DFT results

Rh2Pd in I4/mmm, (100) surface, 8.1 Å film by HSE06 => electronic density of states near the Fermi level (within about 0.2 eV) 1.046 states/eV per atom
La6Ru2Zn in C2/m, #12, (010) surface plane, 5.2 Å film by r2SCAN => electronic density of states near the Fermi level (within about 0.2 eV) 0.962 states/eV per atom
Fr3Bi, slab model of the (110) surface, about 10 Å thick, with Li for the outermost Fr by HISS (remark: doubtful) => electronic density of states near the Fermi level (within about 0.2 eV) 0.484 states/eV per atom
BaY3Ru in P63/mmc, #194, (10-10) surface plane, 20.2 Å film by r2SCAN+rVV10+SOC => electronic density of states near the Fermi level (within about 0.2 eV) 1.115 states/eV per atom
Sr6Pt2Au in P-31m, #162, (11-20) surface plane, 14.8 Å film by r2SCAN+SOC (remark: doubtful) => electronic density of states near the Fermi level (within about 0.2 eV) 0.502 states/eV per atom
Cu5Al2 in R-3m, (0001) surface, 14.3 Å film by BEEF-vdW => electronic density of states near the Fermi level (within about 0.2 eV) 0.358 states/eV per atom
MoPtNi2 in I4/mmm, #139 by r2SCAN => electronic density of states near the Fermi level (within about 0.2 eV) 0.756 states/eV per atom, mean Fermi velocity ⟨vF⟩ 3.622 10⁵ m/s
Zr4AuAg in P4/mmm, #123, (110) surface plane, 9.2 Å film by r2SCAN+rVV10+SOC => electronic density of states near the Fermi level (within about 0.2 eV) 1.328 states/eV per atom